optPBE-vdW run on monoclinic NaBiHf2O6 in C2/m, neutral O vacancy defect (Vac_O) (2-fold site), relative to the pure elements, supercell of 30 atoms (remark: doubtful: it includes the strain energy of another functional's geometry) finished: defect formation energy = 4.69 eV